Formula & Space group & System & Theory & Bulk modulus B [GPa] \\
\hline
pyrochlore Pb2Ta2O7 & Fd-3m & - & r2SCAN meta-GGA & 173 \\
ScAgSi$_2$ (scandium silver silicide) & P4/nmm & - & DFT (PBEsol) & 102 \\
BiRh$_4$P$_3$S$_4$ & P1 & P1 ordering, 42% unlike pairs & PET-OMAD-S+D3(BJ) (machine-learned potential) & 166 \\
Ga$_2$CdSiAs$_4$ & I$\bar{4}$2m & - & PET-OMat-S+D3(BJ) (machine-learned potential) & 65 \\
Ir-Co compound IrCo$_5$ & C2/m & - & SevenNet-l3i5 (machine-learned potential) & 217 \\
Ir-Pt-Ni-Al compound IrPtNi$_4$Al$_6$ & I4mm & - & DFT (PBEsol) & 188 \\
Ir-Ga-Sn compound Ir$_2$Ga$_2$Sn & P$\bar{3}$m1 & - & HSE06 hybrid DFT & 173 \\
Ca-Zn compound CaZn & Pnma & - & DFT-LDA & 37 \\
SnZrAg$_2$Y$_2$S$_8$ & C2/m & - & MACE-MPA-0 (machine-learned potential) & 57 \\
W-Pt-Ni compound W$_3$Pt$_2$Ni & P4/mmm & - & HSE06 hybrid DFT & 317 \\
W$_2$Nb$_3$C$_5$ (tungsten niobium carbide) & R$\bar{3}$m & - & PET-OMAD-S (machine-learned potential) & 303 \\
K2LiBi & Cmcm & - & DFT (PBEsol) & 14 \\